Calculated properties

formula; space group; system; theory; remark; calculated smallest direct gap [eV]; experiment
Ca2 F6 Mg1; P-31m; uniaxial strain ε = -1.5% along [0001]; GLLB-SC; doubtful: the differences between the cells may be largely numerical noise or rounding; 12.54; -
SrInGeH; P3m1; on the lattice of SrInSnH; GW (G0W0@HSE06); -; 0.586; -
ordered In0.2Ga0.2Al0.6P; Imm2; biaxial ε∥ = +0.5%, (001) plane; DFT-PBEsol; -; 1.424; -
Ba1 Li2 O4 Ti1; I-42m; -; DFT-PBEsol; -; 4.678; -
O7 Sb2 Sr2; Imma; -; DD-RSH-CAM; -; 5.515; -
half-Heusler LiZnAs; -; at 4.5 GPa; B1WC; -; 1.905; LiZnAs (F-43m) at ambient pressure: band gap 1.51 eV
Hg1 K2 Se4 Sn1; I-42m; biaxial ε∥ = +3%, (001) plane; SG4; -; 1.603; -
Al1 As2 Y1; P3m1; -; vdW-DF2; -; 1.071; -